Simulation summary

Compound & Space group & Method & Result \\
\hline
Fe1 O6 P2 Rb2 & #12 & r²SCAN+U & electron effective mass along a 7.3 m₀; electron effective mass along the b axis 14 m₀ \\
mercurous nitrite & #14 & r²SCAN+rVV10 & electron effective mass along the b axis 2.1 m₀; electron effective mass at 3° from the c axis 2.3 m₀; electron effective mass m* along a direction tilted 3° from the reciprocal axis a* 2.6 m₀ \\
CaAg2MgF6 & P21/c & DFT (r2SCAN) & electron effective mass in a direction tilted 5 degrees from the a axis 0.51 m₀; electron effective mass along the b axis 0.53 m₀; electron effective mass in a direction tilted 5 degrees from the perpendicular to the ab plane 0.54 m₀ \\
HgCoPu2O8 & Cmmm & r²SCAN+U & me*[001] 1.7 m₀; electron effective mass along a 7.8 m₀ \\
S4 Ta1 Tc1 & #6 & r²SCAN+rVV10 & electron effective mass along the b axis 1.6 m₀; electron effective mass in a direction tilted 2 degrees from the a axis 3.8 m₀; electron effective mass in a direction tilted 2 degrees from the perpendicular to the ab plane 37 m₀ \\
C14H10Br2CuN4 & P21/c & r²SCAN+rVV10 & me* at 11° from [101] 27 m₀; electron effective mass along the b axis 34 m₀ \\
Ag6RuF12 & R-3 & DFT (r2SCAN) & in-plane electron effective mass m*ab 37 m₀ \\
C7H14N4O5S & #1 & r²SCAN+rVV10 & electron effective mass along the b axis 1.5 m₀; electron effective mass along a 3.9 m₀ \\
La2YAgS5 & Cmc21 & DFT (r2SCAN) & electron effective mass along a 0.51 m₀; me*[001] 0.67 m₀; electron effective mass along the b axis 1.9 m₀ \\
Ag3 S8 Sn1 Y3 & #166 & DFT (r2SCAN) & in-plane electron effective mass m*ab 0.32 m₀; me*[001] 2.5 m₀ \\
Gd1 O12 Ta4 & #6 & DFT (r2SCAN) & electron effective mass in a direction tilted 8 degrees from the perpendicular to the ab plane 3.0 m₀; electron effective mass in a direction tilted 8 degrees from the a axis 8.5 m₀; electron effective mass along the b axis 11 m₀ \\
C6H2Cl3OTl & C2/c & r²SCAN+rVV10 & electron effective mass along the b axis 0.57 m₀; me*[001] 1.6 m₀ \\
ordered Mg0.5Hg0.25Zn0.25Se & #121 & r²SCAN+rVV10 & in-plane electron effective mass m*ab 0.15 m₀; me*[001] 0.19 m₀ \\
O9 P3 Pd1 & #9 & DFT (r2SCAN) & electron effective mass m* along a direction tilted 9° from the reciprocal axis a* 3.0 m₀; electron effective mass along the b axis 8.6 m₀; electron effective mass at 9° from the c axis 47 m₀ \\
Br3 Mn1 Na1 & #40 & r²SCAN+U+rVV10 & electron effective mass along a 0.52 m₀; me*[001] 0.67 m₀; electron effective mass along the b axis 0.75 m₀ \\
NaTbSi2O6 & P21/c & DFT (r2SCAN) & me*[001] 0.49 m₀; electron effective mass along the b axis 0.50 m₀; electron effective mass perpendicular to the bc plane 0.51 m₀ \\